The point defect Hg_Al in fcc aluminium (1 of 27 replaced) was studied in DFT (r2SCAN), where its density of states within about 0.4 eV of the Fermi level equals 0.355 states/eV per atom.
Within DFT-PBEsol, the point defect Ge_As (next to 1 As, 2 Ni and 1 Pt) in As4NiPt in P21/c, #14 (1 of 16 replaced) is found to have a density of states within about 0.4 eV of the Fermi level of 0.249 states/eV per atom.
C4Nb2TaTi in P2/m, #10 was studied in DFT (r2SCAN), where its density of states within about 0.4 eV of the Fermi level equals 0.324 states/eV per atom.
Mg substituting for Ti in TiPtNiAl3 in Amm2 (25% Mg) was studied in DFT (LDA), where its density of states within about 0.4 eV of the Fermi level equals 0.521 states/eV per atom.
The neutral point defect V_H (site 1 of 3) in H5Ti4 in P-42m, #111 (36-atom host supercell) was studied in DFT-PBE, where its density of states within about 0.4 eV of the Fermi level equals 0.573 states/eV per atom.
Within DFT-PBEsol, a neutral N interstitial in Pd in Fm-3m (27-atom cell) (remark: doubtful) is found to have a density of states within about 0.4 eV of the Fermi level of 1.357 states/eV per atom.
The neutral point defect V_Co in CoFe in R-3m, #166 (32-atom host supercell) was studied in DFT-PBE, where its density of states within about 0.4 eV of the Fermi level equals 1.157 states/eV per atom, its spin polarisation near the Fermi level equals -48.68 %, its net spin moment of the cell equals 66 μB and its largest spin moment on one atom equals 2.603 μB.
The neutral point defect V_C (next to 4 Si) in ordered Sn0.5Si4.5C in Cm, #8 (36-atom host supercell) was studied in GFN1-xTB (tight binding), where its density of states within about 0.4 eV of the Fermi level equals 0.203 states/eV per atom.
The neutral point defect Ta_V (site 1 of 3) in N2TaV in P3, #143 (36-atom host supercell) was studied in DFT-PBEsol (remark: doubtful), where its density of states within about 0.4 eV of the Fermi level equals 0.284 states/eV per atom.
Within DFT (LDA), C6SiTi2W3 in P-62m, #189 is found to have a density of states within about 0.4 eV of the Fermi level of 0.373 states/eV per atom.
Within DFT (r2SCAN), rock-salt zirconium(IV) carbide in Fm-3m, #225 is found to have a density of states within about 0.4 eV of the Fermi level of 0.135 states/eV per atom.
The neutral point defect H_i in C2HfN3Zr4 in Cm, #8 (30-atom host supercell) was studied in AM05, where its density of states within about 0.4 eV of the Fermi level equals 0.252 states/eV per atom.
The neutral point defect H_i in LiSb in P4/mmm, #123 (32-atom host supercell) was studied in TPSS (remark: doubtful), where its density of states within about 0.4 eV of the Fermi level equals 0.310 states/eV per atom.
Within DFT (r2SCAN), Ir substituting for Pt in MnPtPd2Ni4 in P4mm (1 in 4) is found to have a density of states within about 0.4 eV of the Fermi level of 0.906 states/eV per atom, a spin polarisation near the Fermi level of -55.66 %, a net spin moment of the cell of 33.33 μB and a largest spin moment on one atom of 3.835 μB.
The point defect Nb_Ta in BaO3Ta in Pm-3m, #221 (Nb doping level: 25%) was studied in DFT (r2SCAN), where its density of states within about 0.4 eV of the Fermi level equals 0.245 states/eV per atom.
Sc substituting for Ti in TiWAl6 in P4/mmm (1 in 4) was studied in DFT-PBEsol, where its density of states within about 0.4 eV of the Fermi level equals 0.370 states/eV per atom.